Relaxed structures from a DFT study of cleavage through a sheet of interstitial H in the (111) plane of Si (Fd-3m); 3.9 H per nm² or 1 per 2 primitive cells of the plane, neutral cell, cut between atomic planes 2.36 Å apart

They can include metastable forms, forms that only their symmetry keeps from distorting, and reference structures, such as a clean host or a free molecule. Many lattices were held, and may come from another functional. Learned potentials proposed many of the starting structures, and made any amorphous part.

A periodic cell of the crystal with a sheet of the guest (1 H and 24 Si atoms, net moment 0.9 μB), relaxed in r2SCAN with its height free:
25
Lattice="3.8467 0 0 0 6.6626 0 0 0 18.8574" pbc="T T T"
Si 1.923 1.1 1.189
Si 0 4.449 1.185
Si 0 2.219 1.941
Si 1.923 5.548 1.978
Si 0 2.22 4.314
Si 1.923 5.548 4.331
Si 0 0.001 5.11
Si 1.923 3.325 5.109
Si 0 0.001 7.465
Si 1.923 3.331 7.463
Si 1.923 1.111 8.25
Si 0 4.441 8.25
Si 1.923 1.112 10.605
Si 0 4.442 10.606
Si 0 2.22 11.392
Si 1.923 5.554 11.391
Si 0 2.22 13.748
Si 1.923 5.559 13.746
Si 0 0 14.541
Si 1.923 3.336 14.525
Si 1.923 3.341 16.878
Si 0 6.658 16.896
Si 1.923 1.131 17.693
Si 0 4.422 17.685
H 0 2.22 18.461
